Calculated properties

HISS predicts that an interstitial O atom near the interface of a HfO2 layer on Ge(001) (0.5 Å into the Ge from interface 1, the upper (001) face of Ge against HfO2, bonded to 2 Ge at charge +2, bonded to 1 Ge + 1 Hf at charge -2) (remark: one site in one model; a metastable level in HSE06; includes a wider rearrangement of the stack; not converged with the cell's size; the same calculation in HSE06 missed its lab check) has an energy of the +1/0 charge transition level above the valence-band maximum of germanium of 0.22 eV.